DFT results

Task: estimate the ωB97M-V/SMD//B3LYP-D4 result for cleavage by H3PO4 in water of the Si–N bond of a corner SiH-NH unit in the silicon nitride cage cluster Si4(NH)6 with its remaining corners capped by H (3 further explicit waters, etchant at 1 mol/L, direct path with no adduct) (remark: this method missed its lab check).
Answer: free energy of the pre-reaction complex with respect to the isolated reactants at 25 °C -4.2 kJ/mol, Gibbs free energy of the transition state (Si–O formation, Si–N cleavage, 3 H transfers) relative to the separated reactants at 25 °C 11.4 kJ/mol and ΔG(separated reactants → product complex) at 25 °C -117.1 kJ/mol

Task: estimate the DLPNO-CCSD(T)/CBS//B3LYP-D4 plus ωB97M-V/SMD solvation result for the Si(NH2)2F-NHSiH3 + HF reaction in water (Si–N bond breaking, silicon nitride cluster model) (2 further explicit waters, etchant at 1 mol/L, associative path) (remark: this method missed its lab check).
Answer: free energy of the pre-reaction complex with respect to the isolated reactants at 25 °C 28.3 kJ/mol, Gibbs free energy at 25 °C of adduct intermediate Int1 referenced to the infinitely separated reactants -49.7 kJ/mol, relative Gibbs energy of TS2 at 25 °C (forming Si–O bond, 2 H transfers, separated reactants = 0) 17.3 kJ/mol, Gibbs energy ΔG of the 2nd intermediate (addition complex) relative to the infinitely separated reactants at 25 °C -81.2 kJ/mol, G_rel of the 3rd intermediate (adduct, T = 25 °C, zero at isolated reactants) -26.1 kJ/mol and fourth transition-state free energy with respect to infinitely separated reactants (hydrogen transfer, 25 °C) -23.2 kJ/mol

Q: What does PBE0-D3(BJ)/SMD//B3LYP-D4 give for aqueous Si-Si bond oxidation by H2O2 with added HCl in the Si(OH)3-SiH3 cluster used to model silicon (3 further explicit waters, etchant at 1 mol/L, its parts already together, multistep oxidation) (remark: this method missed its lab check)?
A: The free energy of the pre-reaction complex with respect to the isolated reactants at 25 °C is 1.1 kJ/mol, the ΔG_TS1 relative to the sum of the isolated reactants (Si–O bond making, T = 25 °C) is 62.0 kJ/mol, the Gibbs free energy at 25 °C of adduct intermediate Int1 referenced to the infinitely separated reactants is 53.1 kJ/mol, the ΔG‡(TS2, H transfer) measured from the separated reactants at 25 °C is 53.6 kJ/mol, the Gibbs energy ΔG of the 2nd intermediate (addition complex) relative to the infinitely separated reactants at 25 °C is 53.1 kJ/mol and the Gibbs energy of the third transition state relative to the separated reactants (Si-O forms, Si-Si breaks, O-O breaks and H transfer, 25 °C) is 74.7 kJ/mol.

Task: estimate the ωB97M-V/SMD//B3LYP-D4 result for the aqueous cleavage of the Si-Si bond of SiH2(OH)-SiH2CH3 (a cluster model of carbon-doped silicon) by F⁻ (3 further explicit waters, etchant at 1 mol/L, associative path) (remark: this method missed its lab check).
Answer: free energy of the pre-reaction complex with respect to the isolated reactants at 25 °C 21.7 kJ/mol, Gibbs free energy at 25 °C of adduct intermediate Int1 referenced to the infinitely separated reactants 34.6 kJ/mol, ΔG‡ of TS2 (Si–Si scission, 25 °C) measured from the separated reactants 81.0 kJ/mol, Gibbs energy of the 2nd intermediate with respect to the infinitely separated reactants at 25 °C (bond ruptured, new group attached to the centre) 73.7 kJ/mol, TS3 Gibbs energy vs. free reactants (2 H transfers, 25 °C) 75.1 kJ/mol and ΔG(separated reactants → product complex) at 25 °C -74.6 kJ/mol

Q: What does ωB97M-V/C-PCM//B3LYP-D4 give for the aqueous cleavage of the Si-Si bond of SiH2(OH)-SiH2BH3⁻ (a cluster model of boron-doped silicon) by water (3 further explicit waters, in pure water, direct path with no adduct) (remark: this method missed its lab check)?
A: The free energy of the pre-reaction complex with respect to the isolated reactants at 25 °C is 15.7 kJ/mol, the Gibbs energy at 25 °C of the activated complex (forming Si···O, breaking Si···Si, transfer of 4 H) minus that of the isolated reactants is 183.7 kJ/mol and the ΔG(separated reactants → product complex) at 25 °C is -91.9 kJ/mol.

Task: estimate the ωB97M-V/C-PCM//B3LYP-D4 result for the aqueous cleavage of the Si-N bond of Si(OH)3-NH2 (a cluster model of silicon nitride) by NH2OH (by its O) (3 further explicit waters, etchant at 1 mol/L, associative path) (remark: this method missed its lab check).
Answer: free energy of the pre-reaction complex with respect to the isolated reactants at 25 °C 28.3 kJ/mol, ΔG_TS1 relative to the sum of the isolated reactants (Si–O bond making, T = 25 °C) 60.4 kJ/mol, Gibbs free energy at 25 °C of adduct intermediate Int1 referenced to the infinitely separated reactants 34.6 kJ/mol, Gibbs energy ΔG of the 2nd intermediate (addition complex) relative to the infinitely separated reactants at 25 °C 4.6 kJ/mol, TS3 free energy vs. free reactants (Si-N bond rupture, 25 °C) 16.9 kJ/mol and ΔG(separated reactants → product complex) at 25 °C -22.5 kJ/mol

Task: estimate the PBE0-D3(BJ)/SMD//B3LYP-D4 result for the breaking of the Si-N bond in a cluster model of SiCN, Si(CH3)(OH)2-NHSiH3, on reaction with H3PO4 in the aqueous phase (3 further explicit waters, etchant at 1 mol/L, associative path) (remark: this method missed its lab check).
Answer: free energy of the pre-reaction complex with respect to the isolated reactants at 25 °C 9.9 kJ/mol, ΔG_TS1 relative to the sum of the isolated reactants (Si–O bond making, T = 25 °C) 42.3 kJ/mol, Gibbs free energy of the intermediate (adduct) relative to the separated reactants at 25 °C 7.2 kJ/mol, Gibbs free energy of TS2 (Si–N bond cleavage) relative to the separated reactants at 25 °C 9.9 kJ/mol and ΔG(separated reactants → product complex) at 25 °C -41.4 kJ/mol

Q: What does ωB97M-V/SMD//B3LYP-D4 give for oxidative attack by aqueous peroxyacetic acid on the Ge–H bond of the Ge model cluster Ge(GeH3)3-H (3 further explicit waters, etchant at 1 mol/L, one-step oxidation) (remark: this method missed its lab check)?
A: The free energy of the pre-reaction complex with respect to the isolated reactants at 25 °C is 18.5 kJ/mol and the ΔG(separated reactants → product complex) at 25 °C is -340.3 kJ/mol.

Task: estimate the ωB97M-V/C-PCM//B3LYP-D4 result for H3O⁺-assisted hydrolysis of the Zr–N bond of Zr(OH)3-NHZr(OH)3 (a model cluster for the oxidized zirconium nitride surface) in water (3 further explicit waters, etchant at 1 mol/L, hydrolysis) (remark: this method missed its lab check; includes the metal's uptake of water; the metal may hold too few waters; forms with a further bridge, which can be much lower, were left out).
Answer: free energy of the pre-reaction complex with respect to the isolated reactants at 25 °C -209.1 kJ/mol and ΔG(separated reactants → product complex) at 25 °C -224.0 kJ/mol

Task: estimate the PBE0-D3(BJ)/SMD//B3LYP-D4 result for the aqueous cleavage of the Ga-P bond of Ga(OH)2(H2O)-PH2 (a cluster model of GaP) by acetic acid (3 further explicit waters, etchant at 1 mol/L, a path on which the metal first binds the new group) (remark: this method missed its lab check; includes the metal's uptake of water; the metal may hold too few waters).
Answer: free energy of the pre-reaction complex with respect to the isolated reactants at 25 °C -21.3 kJ/mol, ΔG_TS1 relative to the sum of the isolated reactants (Ga–O bond making, T = 25 °C) 21.0 kJ/mol, Gibbs free energy of the first intermediate (bond intact, new non-water ligand on the metal) relative to the separated reactants at 25 °C -27.4 kJ/mol, ΔG‡(TS2, H transfer) measured from the separated reactants at 25 °C 32.5 kJ/mol, Gibbs free energy of the second intermediate (bond intact, new non-water ligand on the metal) relative to the separated reactants at 25 °C -2.7 kJ/mol and ΔG(separated reactants → product complex) at 25 °C -18.5 kJ/mol

Task: estimate the ωB97M-V/SMD//B3LYP-D4 result for neutral hydrolysis of the Si–C bond of the SiC or SiCO model cluster Si(OH)3-CH2SiH3 in water (1 further explicit water, in pure water, direct path with no adduct) (remark: this method missed its lab check).
Answer: free energy of the pre-reaction complex with respect to the isolated reactants at 25 °C 13.5 kJ/mol, Gibbs energy of the transition state relative to the separated reactants (Si-O forms, Si-C breaks and H transfer, 25 °C) 195.7 kJ/mol and ΔG(separated reactants → product complex) at 25 °C -61.1 kJ/mol

Q: What does DLPNO-CCSD(T)/CBS//B3LYP-D4 plus ωB97M-V/SMD solvation give for the aqueous cleavage of the Si-N bond of SiCl(OH)2-NHSiH3 (a cluster model of nitride with leftover Cl) by water (3 further explicit waters, in pure water, associative path) (remark: this method missed its lab check)?
A: The free energy of the pre-reaction complex with respect to the isolated reactants at 25 °C is 11.1 kJ/mol, the ΔG_TS1 relative to the sum of the isolated reactants (Si–O bond making, T = 25 °C) is 46.2 kJ/mol, the Gibbs free energy at 25 °C of adduct intermediate Int1 referenced to the infinitely separated reactants is 29.9 kJ/mol, the Gibbs energy ΔG of the 2nd intermediate (addition complex) relative to the infinitely separated reactants at 25 °C is 66.6 kJ/mol, the G_rel of the 3rd intermediate (adduct, T = 25 °C, zero at isolated reactants) is -4.4 kJ/mol and the ΔG(TS4) vs. separated reactants (Si–N cleavage, 25 °C) is 14.4 kJ/mol.

Task: estimate the PBE0-D3(BJ)/SMD//B3LYP-D4 result for Ge-Si bond breaking by HF2⁻(aq) in SiGe modeled as a Ge(SiH3)(OH)2-SiH3 cluster (4 further explicit waters, etchant at 1 mol/L, direct path with no adduct) (remark: this method missed its lab check).
Answer: free energy of the pre-reaction complex with respect to the isolated reactants at 25 °C 8.6 kJ/mol, free energy of TS1 (forming Ge-F, breaking Ge-Si) relative to isolated reactants at 25 °C 130.1 kJ/mol, Gibbs free energy of the intermediate (bond cleaved, new group on the central atom) relative to the separated reactants at 25 °C 118.0 kJ/mol, relative Gibbs energy of TS2 (2 H transfers, 25 °C, separated reactants = 0) 126.2 kJ/mol and ΔG(separated reactants → product complex) at 25 °C -0.7 kJ/mol

Task: estimate the LC-ωPBE-D3(BJ)/SMD//B3LYP-D4 result for the aqueous oxidation of the Si-Ge bond of Si(GeH3)2(OH)-GeH3 (a cluster model of SiGe) by H2O2 (3 further explicit waters, etchant at 1 mol/L, multistep oxidation) (remark: this method missed its lab check).
Answer: free energy of the pre-reaction complex with respect to the isolated reactants at 25 °C 19.2 kJ/mol, Gibbs free energy at 25 °C of adduct intermediate Int1 referenced to the infinitely separated reactants 87.2 kJ/mol, ΔG‡(TS2, H transfer) measured from the separated reactants at 25 °C 91.6 kJ/mol, Gibbs energy ΔG of the 2nd intermediate (addition complex) relative to the infinitely separated reactants at 25 °C 81.0 kJ/mol, Gibbs energy of the third transition state relative to the separated reactants (Ge-O forms, Si-Ge breaks, O-O breaks and 3 H transfers, 25 °C) 110.1 kJ/mol and ΔG(separated reactants → product complex) at 25 °C -423.1 kJ/mol

Task: estimate the ωB97M-V/C-PCM//B3LYP-D4 result for the aqueous cleavage of the Si-O bond of Si(OSi(OH)3)F2-OSi(OH)3 (a cluster model of SiO2) by water (3 further explicit waters, in pure water, associative path) (remark: this method missed its lab check).
Answer: free energy of the pre-reaction complex with respect to the isolated reactants at 25 °C 2.8 kJ/mol, ΔG_TS1 relative to the sum of the isolated reactants (Si–O bond making, T = 25 °C) 21.2 kJ/mol, Gibbs free energy at 25 °C of adduct intermediate Int1 referenced to the infinitely separated reactants 23.0 kJ/mol, Gibbs energy ΔG of the 2nd intermediate (addition complex) relative to the infinitely separated reactants at 25 °C 43.7 kJ/mol, free energy of the third transition state (Si-O bond breaking with hydrogen transfer) with respect to the isolated reactants at 25 °C 47.7 kJ/mol and ΔG(separated reactants → product complex) at 25 °C 16.4 kJ/mol

Q: What does ωB97M-V/SMD//B3LYP-D4 give for aqueous-phase Sc–O bond scission by HF + H3O⁺ in the Sc2O3 model cluster Sc(OH)F(H2O)-OSc(OH)2(H2O) (3 further explicit waters, etchant at 1 mol/L, its parts already together, a path on which the metal first binds the new group) (remark: this method missed its lab check; includes the metal's uptake of water; the metal may hold too few waters; forms with a further bridge, which can be much lower, were left out)?
A: The free energy of the pre-reaction complex with respect to the isolated reactants at 25 °C is -153.6 kJ/mol, the ΔG_TS1 relative to the sum of the isolated reactants (Sc–F bond making, T = 25 °C) is -149.5 kJ/mol, the ΔG of the intermediate vs. separated reactants (bond intact, new ligand other than H2O on the metal, 25 °C) is -206.0 kJ/mol, the Gibbs free energy of TS2 (Sc–O bond cleavage) relative to the separated reactants at 25 °C is -153.3 kJ/mol and the ΔG(separated reactants → product complex) at 25 °C is -189.1 kJ/mol.

Task: estimate the PBE0-D3(BJ)/SMD//B3LYP-D4 result for the aqueous cleavage of the B-F bond of [B(OH)F2-F]⁻ by water (helped by HF) (3 further explicit waters, etchant at 1 mol/L, dissociative path) (remark: this method missed its lab check).
Answer: free energy of the pre-reaction complex with respect to the isolated reactants at 25 °C 16.9 kJ/mol, Gibbs energy of the first transition state relative to the separated reactants (B-F breaks and H transfer, 25 °C) 78.5 kJ/mol, Gibbs free energy of the intermediate (bond cleaved, nothing in its place) relative to the separated reactants at 25 °C 74.0 kJ/mol and ΔG(separated reactants → product complex) at 25 °C 29.9 kJ/mol

Task: estimate the ωB97M-V/C-PCM//B3LYP-D4 result for the breaking of the Ga-N bond in a cluster model of GaN, Ga(OH)2(H2O)-NH2, on reaction with HF in the aqueous phase (3 further explicit waters, etchant at 1 mol/L, a path on which the metal first binds the new group) (remark: this method missed its lab check; includes the metal's uptake of water; the metal may hold too few waters).
Answer: free energy of the pre-reaction complex with respect to the isolated reactants at 25 °C 19.2 kJ/mol, G(TS1) − ΣG(isolated reactants) at 25 °C (Ga–F bond formation and 3 H transfers) 18.2 kJ/mol, ΔG of the intermediate vs. separated reactants (bond intact, new ligand other than H2O on the metal, 25 °C) -18.9 kJ/mol, Gibbs free energy of TS2 (Ga–N bond cleavage) relative to the separated reactants at 25 °C 21.2 kJ/mol and ΔG(separated reactants → product complex) at 25 °C -25.6 kJ/mol

Task: estimate the r2SCAN-D4/SMD//B3LYP-D4 result for Ge-O bond cleavage in Ge(OH)3-OH by H3PO4 in aqueous solution (3 further explicit waters, etchant at 1 mol/L, associative path) (remark: this method missed its lab check).
Answer: free energy of the pre-reaction complex with respect to the isolated reactants at 25 °C 5.0 kJ/mol, Gibbs free energy difference ΔG at 25 °C of transition state 1 (Ge-O formation accompanied by H transfer) with respect to the sum of the isolated reactants 23.3 kJ/mol, Gibbs free energy at 25 °C of adduct intermediate Int1 referenced to the infinitely separated reactants 20.3 kJ/mol, Gibbs energy ΔG of the 2nd intermediate (addition complex) relative to the infinitely separated reactants at 25 °C 17.3 kJ/mol, Gibbs free energy of TS2 (Ge–O bond cleavage) relative to the separated reactants at 25 °C 22.0 kJ/mol and ΔG(separated reactants → product complex) at 25 °C 7.6 kJ/mol

Q: What does ωB97M-V/SMD//B3LYP-D4 give for the aqueous cleavage of the Si-Si bond of Si(OSiH3)2(SiH3)-SiH3 (a cluster model of silicon under its native oxide) by HF (3 further explicit waters, etchant at 1 mol/L, associative path) (remark: this method missed its lab check)?
A: The free energy of the pre-reaction complex with respect to the isolated reactants at 25 °C is 36.4 kJ/mol, the G(TS1) − ΣG(isolated reactants) at 25 °C (Si–F bond formation and 2 H transfers) is 50.4 kJ/mol, the Gibbs free energy of the intermediate (adduct) relative to the separated reactants at 25 °C is 47.0 kJ/mol, the relative Gibbs energy of TS2 at 25 °C (Si-Si bond cleavage and 2 H transfers, separated reactants = 0) is 76.1 kJ/mol and the ΔG(separated reactants → product complex) at 25 °C is -107.9 kJ/mol.

Q: What does PBE0-D3(BJ)/SMD//B3LYP-D4 give for the aqueous cleavage of the Si-C bond of SiF3-CH3 (a cluster model of a low-k organosilicate) by F⁻ with NH4⁺ (3 further explicit waters, etchant at 1 mol/L, its parts already together, associative path) (remark: this method missed its lab check)?
A: The free energy of the pre-reaction complex with respect to the isolated reactants at 25 °C is 24.6 kJ/mol, the ΔG_TS1 relative to the sum of the isolated reactants (Si–F bond making, T = 25 °C) is 30.7 kJ/mol, the Gibbs free energy at 25 °C of adduct intermediate Int1 referenced to the infinitely separated reactants is 0.7 kJ/mol, the ΔG of TS2 vs. separated reactants (Si–O formation, 25 °C) is 37.3 kJ/mol, the Gibbs energy ΔG of the 2nd intermediate (addition complex) relative to the infinitely separated reactants at 25 °C is 37.7 kJ/mol and the Gibbs energy of the third transition state relative to the separated reactants (Si-C breaks and H transfer, 25 °C) is 125.6 kJ/mol.

Q: What does r2SCAN-D4/SMD//B3LYP-D4 give for the aqueous reaction between the HF2⁻ anion and Si(CH2SiH3)2(OH)-CH2SiH3 (a cluster analogue of SiC or SiCO) that breaks the Si–C linkage (3 further explicit waters, etchant at 1 mol/L, associative path) (remark: this method missed its lab check)?
A: The free energy of the pre-reaction complex with respect to the isolated reactants at 25 °C is 13.5 kJ/mol, the ΔG_TS1 relative to the sum of the isolated reactants (Si–F bond making, T = 25 °C) is 77.2 kJ/mol, the Gibbs free energy of the intermediate (adduct) relative to the separated reactants at 25 °C is 59.9 kJ/mol, the Gibbs free energy of TS2 (Si–C bond cleavage with H transfer) relative to the separated reactants at 25 °C is 147.8 kJ/mol and the ΔG(separated reactants → product complex) at 25 °C is -81.0 kJ/mol.

Q: What does ωB97M-V/SMD//B3LYP-D4 give for Si–Si bond breaking by F⁻ attack on SiH(SiH3)2-SiH3 in water (cluster model for Si) (3 further explicit waters, etchant at 1 mol/L, direct path with no adduct) (remark: this method missed its lab check)?
A: The free energy of the pre-reaction complex with respect to the isolated reactants at 25 °C is 28.9 kJ/mol, the Gibbs energy of the first transition state relative to the separated reactants (Si-F forms, Si-O forms and Si-Si breaks, 25 °C) is 115.1 kJ/mol, the Gibbs free energy of the intermediate (bond cleaved, new group on the central atom) relative to the separated reactants at 25 °C is 106.4 kJ/mol, the ΔG‡(TS2, H transfer) measured from the separated reactants at 25 °C is 109.8 kJ/mol and the ΔG(separated reactants → product complex) at 25 °C is -15.6 kJ/mol.

Task: estimate the LC-ωPBE-D3(BJ)/SMD//B3LYP-D4 result for the aqueous cleavage of the Si-O bond of Si(CH3)3-OSi(OH)3 (a cluster model of a silylated oxide or low-k film) by F⁻ with NH4⁺ (3 further explicit waters, etchant at 1 mol/L, its parts already together, associative path) (remark: this method missed its lab check).
Answer: free energy of the pre-reaction complex with respect to the isolated reactants at 25 °C 14.1 kJ/mol, ΔG_TS1 relative to the sum of the isolated reactants (Si–F bond making, T = 25 °C) 84.5 kJ/mol, Gibbs free energy of the intermediate (adduct) relative to the separated reactants at 25 °C 82.0 kJ/mol, Gibbs free energy of TS2 (Si–O bond cleavage) relative to the separated reactants at 25 °C 95.5 kJ/mol and ΔG(separated reactants → product complex) at 25 °C 43.5 kJ/mol